| Crystal | Symmetry | System | Theory | Substitution energy [eV] |
|---|---|---|---|---|
| Pb6S5Se | Pmmm, no. 47 | Sb replacing S (site 3 of 3), 1 in 10 | r2SCAN+rVV10 | 2.28 |